Calculated properties

With r2SCAN+rVV10, we obtain for Sr2LaSbS2 [P-3m1] a net moment of 0.00 μB per atom.
With DFT (r2SCAN), we obtain for MgZnMo₃O₈ [No. 186] a net moment of 0.00 μB per atom.
Calculations on KAsS2 [R-3] with r2SCAN+rVV10 yield a net moment of 0.00 μB per atom.
With hybrid DFT (HSE06), we obtain for LaInN₂ [No. 61] a net moment of 0.00 μB per atom.
Calculations on Fe₇Si [No. 200] with DFT (r2SCAN) yield a net moment of 2.24 μB per atom.
Calculations on TiV₂Tc₂Ru [No. 65] with DFT (r2SCAN) yield a net moment of 0.00 μB per atom.
With rev-vdW-DF2, we obtain for epsilon-InSe a net moment of 0.00 μB per atom.
Calculations on Sr₁₆AuZr₇O₃₂ [No. 2] with r2SCAN0 (remark: the magnetic order is undecided) yield a net moment of 0.02 μB per atom.
Calculations on Nb₂Mo₃S₈Cl₂ [No. 160] with HSE06+D3 yield a net moment of 0.00 μB per atom.
Calculations on Na₃Y₇Ge₂S₈ [No. 1] with HSEsol yield a net moment of 0.00 μB per atom.
Calculations on VSb4S8 [I-4m2] with DFT (r2SCAN) (remark: the magnetic order is undecided) yield a net moment of 0.08 μB per atom.
With DFT (r2SCAN), we obtain for Hf₇Nb₄₂Ge₂₃ [No. 6] a net moment of 0.00 μB per atom.
Calculations on Ga4Ge3O12 [Pnma] with hybrid DFT (HSE06) yield a net moment of 0.00 μB per atom.
Calculations on Ru₃Si [No. 62] with DFT (r2SCAN) yield a net moment of 0.00 μB per atom.
With r2SCAN+rVV10, we obtain for Ac₄Si₂AsO₈Br [No. 11] a net moment of 0.00 μB per atom.
With HSEsol, we obtain for Zn₃₀OTe₂₄S₅ [No. 8] a net moment of 0.00 μB per atom.
Calculations on Ti₂Ga₂Al₅ [No. 139] with DFT (r2SCAN) yield a net moment of 0.00 μB per atom.
Calculations on YZr2N [P-3m1] with DFT (r2SCAN) yield a net moment of 0.00 μB per atom.
With DFT (r2SCAN), we obtain for Ti₃₀N₃₁ [No. 156] a net moment of 0.00 μB per atom.
With r2SCAN+rVV10, we obtain for CsZr₁₂Ge₁₂Sb₈Te₄ [No. 139] a net moment of 0.00 μB per atom.
With r2SCAN+rVV10, we obtain for Os₃Sb₂S₄ [No. 14] a net moment of 0.00 μB per atom.
Calculations on MgZn₂TeSe₂ [No. 119] with r2SCAN+rVV10 yield a net moment of 0.00 μB per atom.
Calculations on BiSb [No. 160] with r2SCAN+rVV10 yield a net moment of 0.00 μB per atom.
Calculations on Sc2NbN3 [I4/mmm] with LAK yield a net moment of 0.00 μB per atom.
Calculations on SrFe₂Ge₂ [No. 12] with DFT (r2SCAN) yield a net moment of 0.00 μB per atom.
Calculations on Fe₂GeAs [No. 14] with DFT (r2SCAN) yield a net moment of 0.00 μB per atom.
Calculations on Ba₈SiO₆ [No. 139] with DFT (r2SCAN) yield a net moment of 0.00 μB per atom.
Calculations on Ba₂HfO₄ [No. 139] with DFT (r2SCAN) yield a net moment of 0.00 μB per atom.
With r2SCAN+rVV10, we obtain for B₂AsP [No. 160] a net moment of 0.00 μB per atom.
With DFT (r2SCAN), we obtain for MgAl₃B₃O₁₀ [No. 2] a net moment of 0.00 μB per atom.
With r2SCAN+rVV10, we obtain for Sr2TeSe [R-3m] a net moment of 0.00 μB per atom.
Calculations on BeCoRhO₄ [No. 91] with DFT (r2SCAN) yield a net moment of 0.00 μB per atom.